Simulation summary

Calculations on m-HfO2 (space group P21/c) with uncompensated oxygen vacancies at 3.12% of oxygen sites (σ = 0, Hf32O62 supercell) with PBEsol (remark: not checked against measurements) yield a smallest of the three pseudocubic lattice parameters of 5.091 Å, a median of the three pseudocubic lattice parameters of 5.175 Å and a longest pseudocubic lattice parameter of 5.260 Å.
With r2SCAN, we obtain for Ia-3 In2O3 with 9.5×10²⁰ F atoms/cm³ occupying 2.08% of the O positions (periodic dopants in the neutral charge state, lattice vectors of the r2SCAN-relaxed undoped host) (remark: not checked against measurements) a Δ_SOC(EF − EC) for the undoped host with rigid bands at the same electron concentration n of -0.001 eV.
With HSE06, we obtain for interstitial F next to interstitial H in alpha-quartz SiO2 (P3221) (in its lowest form at each charge) (remark: the supercell may bias an open shell's anisotropy; a charge isn't stable at this strain; not checked against measurements) a Fermi level above EV at which the stable charge state changes between +1 and 0, for a hydrostatic volume change of +1.5% of -0.110 eV, an ε(+1/0) − E_VBM at +2% biaxial (001) strain of -0.295 eV and a thermodynamic transition level (+1/0) relative to the valence band maximum, uniaxial stress along [100] giving +1% strain, energetically preferred orientation of -0.118 eV.
With r2SCAN, we obtain for AlN:Zn,V (33.3 and 16.7 cat%, respectively), layered hexagonal structure with the layers fixed flat (cell and ions relaxed to zero stress, single Al24Zn16V8N48 SQS cell) (remark: the same calculation in HSE06 missed its lab check) a theoretical electronic band gap (counting any defect levels) of 0.5 eV.
Calculations on an O atom (bonded to 1 Ga and 2 Zn; to 2 Ga and 2 Zn without the defect; 2.38 Å from the defect) at an O vacancy (charge +2; the missing O was bonded to 1 In, 1 Ga and 1 Zn; nearest metals In at 2.4 Å, Zn at 2.5 Å, Ga at 3.0 Å, Ga at 3.4 Å and Zn at 3.8 Å) in low-density amorphous InGaZnO4 (4.75 g/cm³) with r2SCAN (remark: such values missed their lab check; a learned potential made the glass; includes a lasting rearrangement of the glass) yield a ¹⁷O C_Q of 4.66 MHz and an electric field gradient asymmetry parameter of 0.30.
With CCSD(T)//ωB97X-D3(BJ), we obtain for the gas-phase dissociation Ti(NMe2)(OH) → Ti(OH) + NMe2 (remark: not checked against measurements; a ground state's spin is unsure) a ΔE_diss(0 K) of 3.90 eV.
Calculations on the aqueous deprotonation reaction [Ru(C6H4O2)(H2O)4]⁺ → [Ru(C6H4O2)(OH)(H2O)3] + H⁺ (ligand, in any protonation state: catecholate) with PBE0-D3(BJ)/SMD//B3LYP-D4 with no outer waters and a literature proton hydration energy (remark: the same calculation in ωB97M-V/SMD missed its lab check; the method's mean absolute error on like measurements is 4.1 log units) yield a pKa value at 25 °C of 3.9.
With r2SCAN, we obtain for a Re-on-Sn substitution in rutile stannic oxide (P42/mnm) (remark: the spin is unsure) a μ_Re in the PAW sphere at defect charge state q = 0 of 2.51 Bohr magnetons.